Calculated properties

V2In (I4/mmm); HSE06; density of states N(E) averaged over approximately EF ± 0.2 eV: 0.430 states/eV per atom; Fermi-surface average of vF: 5.557 10⁵ m/s; G_Hill: 95.99 GPa; VRH-averaged elastic modulus E: 237.3 GPa; second-order elastic constant C11: 260.3 GPa; second-order elastic constant C12: 126.3 GPa
hexagonal La₂Ni₂SiAs (P6̄m2, No. 187); PBEsol; density of states N(E) averaged over approximately EF ± 0.2 eV: 0.627 states/eV per atom; G_Hill: 40.61 GPa; VRH-averaged elastic modulus E: 107.8 GPa; second-order elastic constant C11: 164.9 GPa; second-order elastic constant C12: 97.76 GPa; second-order elastic constant C13: 68.89 GPa